DFT results

Within HISS, CaLa2Zn (P4mm) is found to have a calculated band gap of 0.00 eV. Within HSEsol, La6MoO12 (R-3) (at 4 GPa) is found to have a calculated band gap of 3.65 eV. NaKS (P4/nmm) was studied in PBEsol+D3(BJ), where its calculated band gap equals 2.01 eV. Within HSE, SrThBr6 (R-3) (on the lattice of SrThCl6) is found to have a calculated band gap of 5.37 eV. Within GGA-PBEsol, KNa5H4F2 (Cm) is found to have a calculated band gap of 3.36 eV. Within rVV10, Ge2Sb2S2Te3 (R3m) is found to have a calculated band gap of 0.43 eV. Within HSE, CdSiBi2 (I-42d) is found to have a calculated band gap of 0.00 eV. Nb2BC (Amm2) (on the lattice of V2BC) was studied in HSE, where its calculated band gap equals 0.00 eV. Within mBEEF, MnPd5 (Cmmm) is found to have a calculated band gap of 0.00 eV. Within RS-DDH, CGa4Cl6O (R3m) is found to have a calculated band gap of 4.50 eV. Within SCAN+rVV10, MnHfN2 (P3m1) (remark: doubtful: a missing or small moment may come from starting with too little spin, or none) is found to have a calculated band gap of 0.00 eV. wurtzite-derived Mg2SbN3 (-0.8% uniaxial strain along [001]) was studied in r²SCANh, where its calculated band gap equals 2.64 eV. Within HSEsol+SOC, Si2CGe (P3m1) (+1.6% biaxial strain in the (0001) plane) is found to have a calculated band gap of 0.00 eV. NiB (Pnma) was studied in HSE, where its calculated band gap equals 0.00 eV. Measurements on NiB (Cmcm) find a band gap of 0 eV (metallic, no gap). Within LDA (VWN), AlBP2 (P-4m2) is found to have a calculated band gap of 0.61 eV. Re3Sn (Pm-3n) was studied in LAK, where its calculated band gap equals 0.00 eV. Cd2AlPN4 (Pmn21) was studied in SOGGA11-X, where its calculated band gap equals 4.39 eV. Within HSE, Al3GaSb2Bi2 (Fmm2) (-1% uniaxial strain along [010]) is found to have a calculated band gap of 0.74 eV. Zr3Ir2CuAl3 (P-62m) was studied in MS2, where its calculated band gap equals 0.00 eV. Within HSE, NaBeAs (P63/mmc) is found to have a calculated band gap of 1.98 eV. KAuS (Cmcm) was studied in r²SCAN, where its calculated band gap equals 2.44 eV. Within B1WC, Ga5AlP4Sb2 (Pmm2) (+1.5% biaxial strain in the (001) plane) is found to have a calculated band gap of 1.09 eV. Within HSE, monoclinic NiP2 (C2/c) (+1.5% biaxial strain in the (010) plane) (remark: doubtful: the k-points may have missed a band edge, or a crossing of bands) is found to have a calculated band gap of 1.26 eV. In experiments on unstrained NiP2 (monoclinic, C2/c), the band gap is 0.5 eV (polycrystal, thermal gap extrapolated to 0 K, resistivity vs temperature). La2NbAsO8 (I-4m2) (+2% biaxial strain in the (100) plane) was studied in HSE, where its calculated band gap equals 5.87 eV.